Gd3Lu13O24 in C2, monoclinic
functional: DFT-r2SCAN
Bader volume averaged over Gd sites: 15.0 Å³
Bader volume averaged over Lu sites: 12.3 Å³
Bader volume averaged over O sites: 15.2 Å³

CsHS3 in P21
functional: r2SCAN+rVV10
Bader volume averaged over Cs sites: 37.1 Å³
Bader volume averaged over H sites: 4.7 Å³
Bader volume averaged over S sites: 30.1 Å³

SrCa6Mg in R-3m
functional: DFT-r2SCAN
Bader volume averaged over Sr sites: 30.8 Å³
Bader volume averaged over Ca sites: 39.8 Å³
Bader volume averaged over Mg sites: 68.7 Å³

SrPdAu in Imma, orthorhombic
functional: DFT-r2SCAN
Bader volume averaged over Sr sites: 18.2 Å³
Bader volume averaged over Pd sites: 21.8 Å³
Bader volume averaged over Au sites: 24.1 Å³

K2LiPuBr6 in P21/c
functional: r2SCAN+U
Bader volume averaged over K sites: 22.5 Å³
Bader volume averaged over Li sites: 4.2 Å³
Bader volume averaged over Pu sites: 21.3 Å³
Bader volume averaged over Br sites: 41.8 Å³

Ti3Ir2Sn3 in P-62m, hexagonal
functional: DFT-r2SCAN
Bader volume averaged over Ti sites: 10.4 Å³
Bader volume averaged over Ir sites: 22.4 Å³
Bader volume averaged over Sn sites: 22.3 Å³

V6Ga2N in I4/mmm
functional: DFT-r2SCAN
Bader volume averaged over V sites: 11.6 Å³
Bader volume averaged over Ga sites: 17.5 Å³
Bader volume averaged over N sites: 9.9 Å³

C35H24N2O14Rh2 in P-1, triclinic
functional: r2SCAN+rVV10
Bader volume averaged over N sites: 12.0 Å³
Bader volume averaged over H sites: 6.8 Å³
Bader volume averaged over Rh sites: 12.9 Å³
Bader volume averaged over C sites: 10.1 Å³
Bader volume averaged over O sites: 17.0 Å³

Sc8As3Se4 in C2/m, monoclinic
functional: DFT-r2SCAN
Bader volume averaged over Sc sites: 13.4 Å³
Bader volume averaged over As sites: 31.1 Å³
Bader volume averaged over Se sites: 29.2 Å³

Y3In in Pm-3m, cubic
functional: DFT-r2SCAN
Bader volume averaged over Y sites: 23.8 Å³
Bader volume averaged over In sites: 44.4 Å³

Mn5AuCl12 in C2/m, monoclinic
functional: r2SCAN+U+rVV10
Bader volume averaged over Au sites: 19.3 Å³
Bader volume averaged over Mn sites: 11.2 Å³
Bader volume averaged over Cl sites: 28.2 Å³

C5H6AgNO3 in P2_1/c, monoclinic
functional: r2SCAN+rVV10
Bader volume averaged over Ag sites: 19.8 Å³
Bader volume averaged over C sites: 6.8 Å³
Bader volume averaged over O sites: 15.3 Å³
Bader volume averaged over N sites: 13.8 Å³
Bader volume averaged over H sites: 5.4 Å³

K3AcPu2O9 in C2
functional: r2SCAN+U
Bader volume averaged over K sites: 19.3 Å³
Bader volume averaged over Ac sites: 21.8 Å³
Bader volume averaged over Pu sites: 14.2 Å³
Bader volume averaged over O sites: 16.1 Å³

K2UBrCl6 in P1, triclinic
functional: r2SCAN+U
Bader volume averaged over K sites: 22.6 Å³
Bader volume averaged over U sites: 17.4 Å³
Bader volume averaged over Br sites: 50.0 Å³
Bader volume averaged over Cl sites: 34.6 Å³

MgCu3 in Pm-3m, cubic
functional: DFT-r2SCAN
Bader volume averaged over Mg sites: 5.2 Å³
Bader volume averaged over Cu sites: 15.5 Å³

SrNi2GeP in I4mm
functional: DFT-r2SCAN
Bader volume averaged over Sr sites: 17.4 Å³
Bader volume averaged over Ni sites: 13.5 Å³
Bader volume averaged over Ge sites: 20.2 Å³
Bader volume averaged over P sites: 20.1 Å³